Crystal, System, Theory, Remark, Fermi contact term for ⁶⁹Ga [MHz], Ga-69 dipolar hyperfine constant A_dip (A∥ = A_iso + 2A_dip) [MHz]
GaN, "Ta-for-Ga substitution, charge +1, spin 1/2, about Cs symmetry, nucleus: Ga with 4 N at 1.93 to 1.97 Å, 3.28 Å from the atom with the most spin, mean of 2 alike", r2SCAN on HSE06 geometries, the isotropic part lacks core polarization; in a test radical the isotropic part was over 25% off the all-electron value, 49.5, 2.14